Simulation summary

## a-In–Ga–Zn–O with cation ratio In:Ga:Zn = 2:3:1, In atom (bonded to 6 O at 2.09 to 2.36 Å), defect-free quenched configuration #3
r2SCAN results
remark: such values missed their lab check, which had only other elements; a learned potential made the glass
indium-115 quadrupolar coupling C_Q: -88 MHz
ηQ: 0.77

## 1T-hafnium disulphide, Cd_Hf center, atoms exchanged with reservoirs of the pure elements
HSE06 results
remark: not converged with the cell's size; a hybrid suits this metal reservoir poorly; not checked against measurements
defect formation energy ΔHD,q (q = -1, EF = EV): 6.98 eV

## a-In–Ga–Zn–O with cation ratio In:Ga:Zn = 1:2:1, O atom (bonded to 1 In, 1 Ga and 1 Zn; 3.12 Å from the defect) at an O vacancy (charge 0; the missing O was bonded to 1 In and 2 Ga; nearest metals Ga at 1.5 Å, Ga at 1.6 Å, In at 2.3 Å, Zn at 2.9 Å and Zn at 2.9 Å)
LAK on r2SCAN geometries results
remark: such values missed their lab check; a learned potential made the glass; the sign means little, as η is near 1
¹⁷O C_Q: -3.52 MHz

## m-HfO2(001)/a-SiO2 heterostructure, O atom (bonded to 1 H at 0.98 Å, 1 Si at 1.67 Å and 1 Hf at 2.39 Å; bonded to the added H; 0.8 Å into the amorphous SiO2 from the interface) at interstitial H (charge +1; 1.7 Å into the amorphous SiO2 from the interface) in a stack
PBEsol ΔSCF on HSE06 geometries results
remark: atoms' shifts narrowly missed their lab check; one small model of the interface; includes this model's interface dipole
ΔBE of O 1s (reference: mean line inside monoclinic HfO2, defect absent): 3.17 eV
initial-state O 1s binding-energy shift with respect to the mean peak position inside the monoclinic HfO2 without the defect: 1.78 eV
final-state (screening) contribution to the O 1s binding-energy shift with respect to the mean peak position inside the monoclinic HfO2 without the defect: 1.39 eV

## monoclinic zirconium dioxide, (C_O + Cl_O) complex, charge -2, spin 1/2, on the O site with 4 Zr at a mean 2.21 Å and the O site with 3 Zr at a mean 2.09 Å, about C1 symmetry, nucleus: Zr with 7 O at 2.06 to 2.29 Å, 5.55 Å from the atom with the most spin
HSE06 results
site spin magnetisation (Voronoi-cell integration): 0.005 electrons
s-projected spin magnetization within the atom's PAW sphere: 0.001 electrons
d-orbital spin population in the atom's PAW sphere: 0.004 electrons

## tellurobismuthite (bismuth(III) telluride), Ni_Bi center, atoms exchanged with reservoirs of the pure elements
rev-vdW-DF2 with HSE06 band edges results
remark: not checked against measurements
defect formation energy with EF halfway between the VBM and CBM: 1.50 eV
thermodynamically stable charge state at EF = E_VBM + Eg/2: -1 e

## aqueous cleavage of the Si-O bond of the silicon oxynitride cluster model Si(NH2)(OH)2-OSiH3 by HF with H3PO4, 3 additional explicit water molecules, 1 M preassociated etchant, associative pathway
r2SCAN-D4/SMD//B3LYP-D4 results
remark: this method missed its lab check; the change with temperature is unreliable; probably overstates the barrier, as another protonated group would leave first
lg(k/s⁻¹) per bond from Eyring theory at 80 °C and c(preassociated etchant) = 1 mol/L: 4.8
lg(k/s⁻¹) per bond from Eyring theory at 160 °C and c(preassociated etchant) = 1 mol/L: 6.3

## gas-phase protolysis TiCpCl3 + CH3OH → Ti(CH3O)Cl3 + CpH
PW6B95-D3(BJ)//ωB97X-D3(BJ) results
remark: the same calculation in ωB97M-V missed its lab check on activation energies; part of the path wasn't followed, so the barrier may be higher
activation enthalpy at 298 K relative to the separated reactants on the singlet surface: 108.0 kJ mol⁻¹

## bare θ-TaN(0001), ending in Ta, surface Ta atom (bonded to 3 N, and to 2 O and C of the adsorbate; 0.1 Å above the adsorbate-free surface's top heavy atom) beside reacted HCOOH (split into CH2O (on Ta) and O (on Ta)), coverage 1.12 × 10¹⁴ cm⁻²
PBEsol ΔSCF on r2SCAN+rVV10 geometries results
remark: its lab check passed, but had no case like this; the surface is metastable, as it has a lower form; its calibration, in a metal, may not carry over; other products may be lower
Ta 4f7/2 core-level binding energy relative to EF (calibrated against one experimental peak): 23.20 eV

## cubic yttria [Ia-3, #206], (Ge_Y + N_O) complex, charge +1, spin 1/2, on the Y site with 6 O at a mean 2.28 Å, about C1 symmetry, nucleus: O with 4 Y at 2.22 to 2.36 Å, 3.16 Å from the atom with the most spin
HSE06 results
isotropic hyperfine parameter a for ¹⁷O: -5.43 MHz
¹⁷O anisotropic hfi parameter (A∥ − a)/2: -3.09 MHz
¹⁷O CQ: 0.87 MHz
quadrupolar asymmetry parameter ηQ: 0.48
site spin magnetisation (Voronoi-cell integration): 0.018 electrons
s-projected spin magnetization within the atom's PAW sphere: 0.001 electrons

## the transition state of the gas-phase protolysis SiCl(NH2)3 + NH3 → Si(NH2)4 + HCl, singlet path, step 1 of 2
ωB97X-D3(BJ) results
hydrogen–chlorine distance for the bond that the reaction forms: 2.16 Å
bond order (Mayer) of the H–Cl bond formed on going from reactants to products: 0.14

## diamond-cubic Ge [Fd-3m], Sb on Ge's site next to a vacancy of Ge, at the measured lattice, charge -1, spin 1, about C3v symmetry, nucleus: Sb with 3 Ge at 2.66 Å, part of the defect, 3.36 Å from the atom with the most spin
PBEsol on HSE06 geometries results
remark: the ground state is unsure; probably depends on the cell's size
¹²¹Sb nuclear quadrupole coupling constant: 65.7 MHz
site spin magnetisation (Voronoi-cell integration): 0.015 electrons

## gaseous CdBr2, name: cadmium dibromide
binary-encounter-Bethe (BEB) theory on Hartree-Fock orbitals with an ωB97M-V threshold results
remark: this method missed its lab check
maximum total electron ionization cross section σ_max: 11.9 Å²

## gas-phase ligand-exchange reaction WH(O)F3 + AlH3 → WH2(O)F2 + AlH2F
transition-state theory with Eckart tunneling on ωB97M-V//ωB97X-D3(BJ) (ωB97X-V for some structures) results
remark: not checked against measurements; in ωB97M-V at 300 °C it's limited by collisions, so only an upper bound; overstated, as the saddle lies below the reactants; the pair may be trapped as a complex
common logarithm of the high-pressure limiting rate coefficient in cm³ molecule⁻¹ s⁻¹ at 100 °C: -9.4
common logarithm of the high-pressure limiting rate coefficient in cm³ molecule⁻¹ s⁻¹ at 200 °C: -9.3
common logarithm of the high-pressure limiting rate coefficient in cm³ molecule⁻¹ s⁻¹ at 300 °C: -9.3
common logarithm of the high-pressure limiting rate coefficient in cm³ molecule⁻¹ s⁻¹ at 400 °C: -9.2

## elementary step N2O* → N2* + O* on Cl-covered Ir(111) with 7.8 preadsorbed Cl atoms per nm², 1.03 nm² of surface per periodic cell
optB88-vdW//rev-vdW-DF2 results
remark: the same calculation in rev-vdW-DF2 missed its lab check on clean surfaces' barriers; the layer rearranges into a higher form than its reference, and a lower one may exist; the search may have missed a lower arrangement of the layer; it binds differently on the clean surface
ΔETS relative to the clean surface (gas-phase reference for both): 0.74 eV

## tetragonal polymorph of ZrO2 (P42/nmc) with cerium replacing 6.25% of the host cations, polar-phase (001) in-plane lattice, ε∥ = +2%, this phase in its lowest-energy epitaxial orientation, single quasirandom Zr30Ce2O64 supercell
r2SCAN+rVV10 results
remark: this method missed its lab check; the tetragonal cell is distorted, and is tetragonal only on average
energy relative to the polar o-phase (Pca2_1) film: -7.5 meV per formula unit

## the reaction AlI3* → AlI2* + I* on Al/Ni-terminated NiAl(110) precovered with 3.7 (Cp) per nm², 1.64 nm² cell
RPBE//rev-vdW-DF2 results
remark: the barrier may be too high, as the path starts above the reactants' lowest state; the saddle has no imaginary mode on a rigid slab; any barrier to entering the layer is left out
transition-state energy referenced to the vapor-phase reactant: 1.52 eV

## amorphous In-Zn-O with In:Zn = 1:3, O atom (neighbours Zn at 2.05 Å (which has 4 O), In at 2.07 Å (5 O), In at 2.15 Å (5 O), In at 2.39 Å (5 O); 3.62 Å from the defect) at an O vacancy holding one H (charge -1; as H on metal; the missing O was bonded to 2 In and 2 Zn; nearest metals Zn at 1.9 Å, In at 1.9 Å, Zn at 2.1 Å, In at 2.4 Å and Zn at 2.7 Å)
LAK on r2SCAN geometries results
remark: such values missed their lab check; a learned potential made the glass; it may ionize in a larger cell; metals trap two of the electrons, and in HSE06 such forms are almost never as stable as charge +1
¹⁷O C_Q: 3.01 MHz
ηQ: 0.52

## hafnium mononitride [Fm-3m, #225], germanium diffusion via vacancies, substitutional on the N site, paired with V_N
r2SCAN results
Bader charge on Ge at the saddle point: -1.51 e
local magnetic moment on Ge in the transition state: 0 μB
saddle-point relaxation volume: 18.5 Å3
nearest germanium-hafnium distance at the transition state: 2.24 Å

## the reaction HCHO* → HCO* + H* on Mo(110) precovered with 10.7 F per nm², 1.12 nm² cell
RPBE//rev-vdW-DF2 results
remark: the layer rearranges into a higher form than its reference, and a lower one may exist; the layer has a lower arrangement that the search missed
activation energy from the adsorbed reactant: 0.49 eV
transition-state energy relative to the separately adsorbed products: 0.94 eV

## reaction [Ge(H2O)4]²⁺ + F⁻ ⇌ [GeF(H2O)2]⁺ + 2 H2O in aqueous solution
ωB97M-V/SMD//B3LYP-D4 with no outer waters results
remark: this method missed its lab check; the method's mean absolute error on like measurements is 9.3 log units
binding constant expressed as log10 K at 25 °C: 27.9
standard Gibbs free energy of reaction at 25 °C: -159.4 kJ mol⁻¹

## gas-phase ligand-exchange reaction HfI4 + SiCl4 → HfClI3 + SiCl3I
transition-state theory with Eckart tunneling on ωB97M-V//ωB97X-D3(BJ) results
remark: not checked against measurements
high-pressure-limit log₁₀(reaction efficiency per collision) at 100 °C: -20.0
high-pressure-limit log₁₀(reaction efficiency per collision) at 200 °C: -16.9
high-pressure-limit log₁₀(reaction efficiency per collision) at 300 °C: -14.8
high-pressure-limit log₁₀(reaction efficiency per collision) at 400 °C: -13.3

## Si(111):H with one H on every atop site, band of the bend of SiH bonded to three Si (6 modes per cell) at the reacting site after the step Si-H* + MoO2Cl2 → Si-MoO2Cl* + HCl, cell covering 1.2 square nanometres
rev-vdW-DF2 results
remark: not checked against measurements; the product may have lower forms
IR intensity per cell with the field normal to the surface: 0.2 km/mol

## tantalum monocarbide [Fm-3m, #225], substrate-free layer, 0.64 nm thick, parallel to the (111) plane, thickness 5 atomic layers, two Ta-terminated surfaces, T = 300 K, I ∥ [1-21]
r2SCAN results
remark: not checked against measurements
ballistic-limit G/W: 6.46 G₀/nm
ballistic conductance per unit cross-sectional area: 0.776 ×10¹⁵ S/m²
ballistic conductance per area normalized to the bulk value: 0.701
CRTA conductivity divided by the bulk value at identical τ: 0.353

## one O guest atom on free-standing monolayer h-BN with a double vacancy (two neighbouring atoms removed)
r2SCAN+rVV10 results
remark: r2SCAN+rVV10 missed the one such barrier measured; the atom falls into the opening, which then holds it; leaving the opening costs more
penetration barrier through the sheet from the landing site: 0.00 eV

## manganese cluster (n = 3) on a bare GaN(10-10) substrate, lowest-energy structure found, unreacted with the surface
r2SCAN+rVV10 results
remark: this method missed its lab check; the intact adatom is only metastable
energy gain per atom on clustering of isolated adatoms (positive if clustering is favorable): 0.09 eV
detachment energy of one atom to an isolated adatom: 0.12 eV

## cubic rocksalt (B1) GaN with lithium and niobium substituting 4.17% and 4.17% of the cations, respectively, fully relaxed Ga44Li2Nb2N48 supercell, one special quasi-random structure
r2SCAN+rVV10 results
mean atomic charge of Ga from Bader analysis: 1.75 e
mean atomic charge of Nb from Bader analysis: 2.50 e
mean atomic charge of Li from Bader analysis: 0.89 e
mean atomic charge of N from Bader analysis: -1.75 e

## O-vacancy defect in an a-Sn-Zn-O film composition of Sn:Zn = 1:1 (atomic), averaged over sites
DD-PBE0 + transition-state theory with r2SCAN prefactors results
remark: a learned potential made the glass; not checked against measurements
order of magnitude (log10) of the per-second rate of the vacancy's lowest-barrier move at 100 °C, charge state +2: 5.7
order of magnitude (log10) of the per-second rate of the vacancy's lowest-barrier move at 250 °C, charge state +2: 7.8
order of magnitude (log10) of the per-second rate of the vacancy's lowest-barrier move at 400 °C, charge state +2: 8.9

## the reaction CH3OH* → CH2OH* + H* on Rh(111) precovered with 11.9 F per nm², 1.01 nm² cell
r2SCAN+rVV10//rev-vdW-DF2 results
remark: the same calculation in rev-vdW-DF2 missed its lab check on clean surfaces' barriers; the barrier may be too high, as the path starts above the reactants' lowest state; only an estimate, as no saddle converged; the slab's lower magnetic state isn't used
activation energy from the adsorbed reactant: 1.42 eV

## Si-CH3-capped amorphous SiO2 with 4.1 groups per nm², one impact of a neutral 15 eV Ar atom, incident along the normal, on a line that passes 0.98 Å from H 1.2 Å above the top and 1.54 Å from H 1.4 Å above the top, slab at 0 K
r2SCAN molecular dynamics results
remark: the total energy wasn't well conserved; one trajectory, not a mean; a learned potential made the glass
end-of-run kinetic energy of the non-escaping atoms at t = 542 fs: 3.95 eV
end-of-run PE gain (after 542 fs): 3.27 eV
E_diss (damping into the surrounding solid, end of the 542 fs run): 9.27 eV

## trinickel silicide [Pm-3m, #221], platinum diffusion via vacancies, substitutional on the Ni site, paired with V_Ni
PBEsol on r2SCAN geometries results
remark: not checked against measurements; an upper bound; activation energies built on it missed their lab check
barrier to long-range 3D migration: 1.27 eV
energy of the highest solute–vacancy exchange transition state above the lowest-energy solute–vacancy pair: 1.07 eV

## carbon [Fd-3m, #227], (Al_C + Al_C) complex, charge +1, spin 1/2, about Cs symmetry, nucleus: C with 4 C at 1.50 to 1.56 Å, 1.5 Å from the atom with the most spin
HSE06 results
isotropic ¹³C hyperfine coupling constant: -12.4 MHz
b(¹³C) (where A∥ = a + 2b): 1.75 MHz
site spin magnetisation (Voronoi-cell integration): 0.003 electrons
s-projected spin magnetization within the atom's PAW sphere: -0.002 electrons
PAW-sphere p spin population of the atom: -0.001 electrons